DFT results

triclinic magnesium palladium titanium oxide (Mg2Pd3Ti2O12) (space group P-1) by r2SCAN+U, quasi-harmonic to first order -> r2SCAN+U CTE along c at 300 K 10.5 ×10⁻⁶ K⁻¹